* clean RuAl(110) surface, surface Ru atom (bonded to 6 Al and 4 Ru, and to F of the adsorbate; 0.1 Å above the adsorbate-free surface's top heavy atom; one of 3 alike) beside reacted WF6 (split into F4W (on Al and Ru) and 2 × F (on Al and Ru)), θ = 1.00 nm⁻²: PBEsol ΔSCF on r²SCAN+rVV10 geometries (remark: its lab check passed, but had no case like this; other products may be lower) Ru 3d5/2 CLS relative to the substrate component -0.03 eV